First-principles data

formula, symmetry, case, theory, remark, result
reaction Ni(Me-amd)2(g) → Ni(s) + 2 CH3CHNCH3(g) + 2 HCN(g) + H2(g), -, "Me-amd: N,N'-dimethylacetamidinate", optB88-vdW//rev-vdW-DF2, "this method missed its lab check, putting depositions too far uphill", electronic reaction energy 2.80 eV; reaction free energy with each gas at 1 bar (200 °C) -0.52 eV; reaction free energy with each gas at 1 bar (300 °C) -1.12 eV; reaction free energy with each gas at 1 bar (400 °C) -1.70 eV
(101)-oriented alpha-cristobalite SiO2 with 4.9 Q3 Si-OH surface sites per nm², -, "band of the Hf-O stretch of OH bonded to Hf (mixed with the bend of OH bonded to Hf; 2 modes per cell) at the reacting site after the step Hf-O-H* + Zr(NMe2)4 → Hf-O-Zr(NMe2)3* + HNMe2 (earlier: HfCl4 binds at O-H and loses Cl as HCl, then H2O replaces the grafted group's Cl with OH, releasing HCl (three times)), 1.6 nm² cell", r2SCAN+rVV10, "the product may have lower forms; less sure, as it couples to atoms that were held", share of the named motion in the band 44 %
Ru(C6H6)(chd)* → Ru(cyclo[CCHCHCHCHCH])(chd)* + H* step on the (0001) facet of Ru with a preadsorbed CN layer of 2.5 per nm², -, "1.59 nm² cell, chd: 1,3-cyclohexadiene", optB88-vdW//rev-vdW-DF2, "the same calculation in rev-vdW-DF2 missed its lab check on clean surfaces' barriers; an adsorbate's ring lies on the surface, and has nearly left its metal", reverse activation barrier from the separately adsorbed products 3.49 eV
amorphous In-Ga-Zn oxide (In:Ga:Zn = 3:1:1), -, metal with a share of the trapped electrons at interstitial H (charge -1; with two electrons trapped on metals), r2SCAN meta-GGA, "such values missed their lab check, which had only other elements; a learned potential made the glass; most sites may ionize in a larger cell; some sites aren't minima in HSE06; most sites include a lasting rearrangement of the glass; most sites are probably less stable than at charge +1", size of the quadrupole coupling C_Q of ¹¹⁵In (mean over the 9 sites where it's bonded to 5 O) 184 MHz
"In-Ga-Zn oxide (amorphous, 2:1:3 metal atomic ratio)", -, "O atom (bonded to 2 In, 1 Ga and 2 Zn; 3.34 Å from the defect) at an O vacancy (charge +2; the missing O was bonded to 2 In and 1 Zn; nearest metals In at 2.3 Å, In at 2.5 Å, Zn at 2.8 Å, Ga at 2.9 Å and Ga at 3.0 Å)", LAK on r2SCAN geometries, such values missed their lab check; a learned potential made the glass, quadrupole coupling C_Q of ¹⁷O 3.40 MHz
Zr-doped Σ11 (113)[1-10] symmetric tilt grain boundary in fcc Rh, -, one solute atom per 0.84 nm², DFT (PBEsol), only its sign in r2SCAN was checked against measurements, Rice-Wang change in the work of separation per solute atom (negative if embrittling) (solute at its most stable site on either fracture surface) -0.26 eV
monoclinic HfO2, P21/c, "Si on Hf's site next to Sn on Hf's site, charge -1, spin 1/2, about C1 symmetry, nucleus: Hf with 7 O at 2.05 to 2.26 Å, 4.02 Å from the atom with the most spin", DD-PBE0 on HSE06 geometries, this charge is never the stable one; the isotropic part lacks core polarization, isotropic ¹⁷⁷Hf hyperfine coupling a 10.3 MHz; axial ¹⁷⁷Hf hyperfine coupling b (A∥ = a + 2b) 1.21 MHz
8-cation-layer unsupported (100) slab of anatase TiO2 (space group I41/amd), -, "2×1 cell, with 2 × (3 O replaced by 2 N) on each face per 72 Å² cell", r2SCAN+rVV10, not checked against measurements, "change from the bulk in the spacing between cation layers 1 and 2 (counted from the surface, mean of both faces) -0.6 %; change from the bulk in the spacing between cation layers 2 and 3 (counted from the surface, mean of both faces) -4.0 %; change from the bulk in the spacing between cation layers 3 and 4 (counted from the surface, mean of both faces) 4.5 %; change from the bulk in the spacing between cation layers 4 and 5 (counted from the surface, mean of both faces) -2.9 %"
Ru migration along the coincidence-lattice interface of Cu(111) with Si-terminated 3C-SiC(111), -, "matched at 13:9 surface cells, rotated by 13.9°, SiC strained by -1.4% and -1.4%", RPBE, the same calculation in r2SCAN missed its lab check; an idealized interface; may depend on the cell's width, segregation energy from its most stable site in bulk Cu (negative if bound) -0.91 eV
bare (0001) face of beta-Si3N4, -, "Pt atom (in C8H12Pt; bonded to 3 C, and to N of the surface) of reacted Pt(MeCp)Me3 (split into C9H15Pt (on N and Si) and H (on N)), coverage 0.67 per nm²", r2SCAN+rVV10, "the surface is metastable, as it has a lower form; other products may be lower", shortest bond length Pt-C 2.00 Å; longest bond length Pt-C 2.21 Å; bond length Pt-N (to the surface) 2.16 Å; height above the adsorbate-free surface's top heavy atom 1.8 Å
gas-phase dissociative ionization e⁻ + AlMe2(NMe2) → AlMe2 + NMe2⁺ (rearranged) + 2 e⁻, -, -, B2GP-PLYP-D3(BJ)//ωB97X-D3(BJ), not checked against measurements, thermochemical threshold energy at 0 K 9.80 eV
polar Pca2₁ phase of HfO2 with 6.25 cat.% Lu and compensating vacancies on 1.56% of O sites, -, "(001) film at 0% biaxial strain, one quasi-random Hf30Lu2O63 cell, uniform polarization reversal with the polar and spacer layers swapping roles", r2SCAN+rVV10, -, mean travel of the anions relative to the cations 0.545 Å; effective charge of an anion over its travel -1.95 e
bare InP(111)A-(2×2), -, "reaction Zn(CH3)2(g) → ZnCH3* + CH3* (dissociative adsorption; ZnCH3 goes to the P atom and CH3 to the In atom) at two bonded surface atoms (bare In and bare P), 1.80 nm² cell", r2SCAN+rVV10, -, Bader charge of the reacting In atom at the transition state 0.95 e; Bader charge of the reacting P atom at the transition state -0.92 e; Bader charge of the reacting Zn atom at the transition state 0.83 e; Bader charge of the reacting C atom at the transition state -0.48 e
"oxygen vacancy in amorphous mixed In–Ge oxide, metal ratio In:Ge = 5:1", -, mean over sites, HSE06 hybrid DFT, "a learned potential made the glass; not checked against measurements; the RPA puts such levels lower in energy; some of its traps are shallow in r2SCAN, and may ionise in a larger cell; leaves out sites that trap nothing; at some sites another trap is over 1 eV lower", "transition level below conduction band (+2/0) -0.41 eV; transition level below conduction band (+2/0, after any downhill hop at each charge) -0.54 eV; transition level below conduction band (+2/0, with both charges kept at one site) -0.27 eV"
"AlN(0001), with three F for every four top Al atoms", -, "surface Al atom (bonded to 3 N; 2.0 Å below the adsorbate-free surface's top heavy atom) beside intact adsorbed MoO2Cl2, coverage 1.00 per nm²", r2SCAN+rVV10, the slab has an unscreened polarization field; a bond of the surface opens, shortest bond length Al-N 1.82 Å; longest bond length Al-N 1.83 Å
reaction Cu(P(CH3)3)Cp(g) + 1/2 H2(g) → Cu(s) + CpH(g) + P(CH3)3(g), -, -, RPBE//rev-vdW-DF2, "this method missed its lab check, putting depositions too far uphill", electronic reaction energy -0.37 eV; reaction free energy with each gas at 1 bar (200 °C) -0.67 eV; reaction free energy with each gas at 1 bar (300 °C) -0.74 eV; reaction free energy with each gas at 1 bar (400 °C) -0.80 eV
O dangling bond (backed by one Ge) with added H near the interface of GeO2 on Ge(110), -, 1.6 Å into the amorphous GeO2 from interface 1, HSE06 hybrid DFT, one site in one model; a nearby site is lower; a lower state of another sort isn't counted; a lower structure may be missing; not checked against measurements, binding energy (positive if bound) relative to a free H atom (Fermi level at the CBM of Ge) 3.65 eV
Si3N4/Si(001) stack, -, "Si vacancy (charge 0; 2.5 Å into the Si from the interface; nearest its centre are N at 1.5 Å, Si at 1.8 Å and Si at 2.1 Å) in a stack", PBEsol on HSE06 geometries, atoms' shifts narrowly missed their lab check; one small model of the interface; atoms move off their sites, initial-state N 1s binding-energy shift caused by the defect (one atom 1.5 Å from the defect's centre) 0.40 eV; initial-state Si 2p binding-energy shift caused by the defect (one atom 1.8 Å from the defect's centre) 0.45 eV; initial-state Si 2p binding-energy shift caused by the defect (one atom 2.1 Å from the defect's centre) 0.70 eV; initial-state Si 2p binding-energy shift caused by the defect (one atom 2.4 Å from the defect's centre) 0.11 eV; initial-state N 1s binding-energy shift caused by the defect (one atom 2.9 Å from the defect's centre) 0.48 eV; initial-state Si 2p binding-energy shift caused by the defect (one atom 3.0 Å from the defect's centre) 0.63 eV
reaction Si2H6* → 2 SiH3* on Si-terminated PtSi(011) (axes b < a < c) precovered with 5.1 F per nm², -, 1.58 nm² cell, optB88-vdW//rev-vdW-DF2, "the same calculation in rev-vdW-DF2 missed its lab check on clean surfaces' barriers; it may split as it lands; only an estimate, as no saddle converged", activation barrier from the adsorbed reactant 2.06 eV
(001)-oriented polar orthorhombic ZrO2 (space group Pca2_1) between short-circuited titanium-terminated TiN(111) electrodes, -, "8 cation planes thick, rock-salt TiN strained to fit the film, abrupt single-domain model, polarization counted from cubic fluorite, with 1/2 F added for each outermost cation at its top interface, polarized away from the top interface", PBEsol on r2SCAN+rVV10 geometries, "the same calculation in HSE06 missed its lab check; a band edge is near the Fermi level in r2SCAN+rVV10, so carriers may spill into the film; electrons in the film probably pin an interface's barrier", electron barrier (interface that the polarization points away from) 0.63 eV; electron barrier (interface that the polarization points toward) 0.26 eV; hole barrier (interface that the polarization points away from) 3.24 eV; hole barrier (interface that the polarization points toward) 3.61 eV
amorphous Ga2O3, -, "H atom (neighbours Ga at 1.55 Å (which has 4 O); nearest O at 2.52 and 2.56 Å) at an O vacancy with one H 3.0 Å away (charge 0; as H on metal; the missing O was bonded to 3 Ga; the metals nearest to the vacant site are Ga at 1.2 Å, Ga at 1.8 Å, Ga at 2.5 Å, Ga at 3.1 Å and Ga at 3.2 Å)", r2SCAN meta-GGA, a learned potential made the glass; this form is never the stable one in HSE06, net s spin on the atom (in its PAW sphere) 0.005 electrons
Cl-capped Si(111) with Cl bonded 1:1 to the top-layer Si atoms, -, "Si atom (in SiH3; bonded to 3 H, and to Si of the surface) of reacted Si2H6 (split into SiH3 (on Si) and ClH3Si (with Cl from the slab, with no bond to the surface)), coverage 0.87 per nm²", r2SCAN ΔSCF on r2SCAN+rVV10 geometries, "its lab check passed, but had no case like this; other products may be lower", "core-level Si 2p3/2 binding energy (from the vacuum level of the adsorbate-free surface, calibrated to one measured line) 105.17 eV; core-level Si 2p3/2 binding-energy shift (relative to the substrate's own line) 0.11 eV; initial-state part of the Si 2p3/2 shift (relative to the substrate's own line) -0.91 eV; final-state (screening) part of the Si 2p3/2 shift (relative to the substrate's own line) 1.02 eV"
gallium aluminum nitride GaAl7N8, Cm, "Pd interstitial (Pd_i), an ordered alloy, in the growth that favours it most, with chemical potentials relative to the elements of -1.05 eV for Pd", r2SCAN with HSE06 band edges, a lower state may be missing; not checked against measurements, formation energy with Fermi level at valence band top (charge +1) 6.11 eV; formation energy with Fermi level at valence band top (charge -1) 12.77 eV; formation energy with Fermi level at valence band top (charge -2) 17.67 eV; formation energy with Fermi level at valence band top (charge -3) 23.56 eV
one Ca atom on free-standing monolayer 1H-MoS2 with Re in place of one Mo, -, "where it lands, in a periodic sheet of 81 atoms", r2SCAN+rVV10, -, highest filled level relative to the vacuum (on the atom's side) -3.48 eV; lowest empty level relative to the vacuum (on the atom's side) -3.28 eV